Simulation summary

When Ge2 O6 Sn1 in C2 is calculated with rSCAN (remark: doubtful: it includes the strain energy of another functional's geometry), the energy of mixing from GeO2 and SnO2 in the R32 structure is -4.580 meV/atom.